Simulation summary

compound	space group	functional	formation energy [eV/atom]
PbBi2O5	Pnma	r2SCAN+rVV10	-1.16
CaYSi2	Amm2	r2SCAN+rVV10	-0.73